At the hybrid DFT (HSE06) level, gallium incorporated on the magnesium sublattice paired with lithium incorporated on the magnesium sublattice in magnesium monoxide (charge -1, spin 1/2, about C2v symmetry, nucleus: Mg with 6 O at 2.07 to 2.14 Å, 4.09 Å from the atom with the most spin, mean of 2 alike) (remark: this charge is never the stable one; the isotropic part lacks core polarization) shows an A$_{iso}$(²⁵Mg) of -6.48 MHz and a b(²⁵Mg) = (A∥ − a)/2 of -0.29 MHz.